Simulation summary

| compound | symmetry | functional | cell volume per atom [Å³ per atom] |
|---|---|---|---|
| BH6P | R3 | r²SCAN+rVV10 | 9.4 |
| BeB2C2 | Pmmn | DFT-r2SCAN | 7.8 |
| AgBiSnS3 | P3m1 | r²SCAN+rVV10 | 22.9 |
| Mo6S6Se2Th | P-1 | DFT-r2SCAN | 19.0 |
| AlGeSe3 | R-3 | rev-vdW-DF2 | 23.4 |
| As8Ba2Ce4RaSr | C2/m | DFT-r2SCAN | 30.9 |
| CdP2Zn2 | P-3m1 | DFT-r2SCAN | 18.2 |
| Nb13ScZr | I4mm | DFT-r2SCAN | 18.8 |